Simulation summary

## Lu2Si2O7 (space group P41212), neutral O vacancy (site 2 of 4), 44-atom cell, from the pure elements
rev-vdW-DF2 results
remark: doubtful: it includes the strain energy of another functional's geometry
formation enthalpy: 6.32 eV

## As1 Nb3 P2 (space group Fdd2)
r2SCAN meta-GGA results
formation energy from the elements: -0.99 eV per atom

## As1 Cs2 Tl1(010) (space group P2_1/m), d_slab = 5.0 Å
HSE06 hybrid DFT results
calculated energy band gap: 0.87 eV

## S4 Sn1 Te1, Ta atom occupying a Sn lattice site (Ta_Sn) in a sheet, sublattice concentration 1/12
rMS-RPBEl results
IP: 5.35 eV

## Bi1 Se6 Sn5(010) (space group C2/m), d_slab = 6.2 Å
HSE06 hybrid DFT results
calculated energy band gap: 0.00 eV

## Mo1 Ti2(001) (space group I4/mmm), d_slab = 14.1 Å
r2SCAN meta-GGA results
surface formation energy: 1.53 J/m2

## K3LaBr6 (space group R-3)
PET-OMat-S (machine-learned potential) results
cell volume per atom: 42.4 A^3/atom

## HfMo2O8 (space group P-3m1), sheet, 1 layer
rev-vdW-DF2 results
cleaving energy: 0.37 J/m2